Calculated properties

crystal & symmetry & system & theory & volume per atom [Å3/atom] \\
\hline
lithium aluminum selenide & I4/mcm & - & LDA & 19.8 \\
Y2Cu2Sn & Cmmm & - & HISS & 21.5 \\
TiZrC (titanium zirconium carbide) & R-3m & - & HISS & 15.0 \\
Ca5NbO6 & C2/m & - & r2SCAN+D3(BJ)-ATM & 12.9 \\
ZrTiMo$_{2}$N$_{4}$ (zirconium titanium molybdenum nitride) & Pmmm & - & SevenNet-l3i5 (machine-learned potential) & 10.6 \\
FePb intermetallic & Cmmm & - & HSE06 & 21.6 \\
PbZnSn$_{2}$Sb$_{4}$ (lead zinc tin antimonide) & I-4 & under an applied pressure of 4.5 GPa & GAM & 35.1 \\
InAl4N2P3 & R3m & - & LDA & 16.8 \\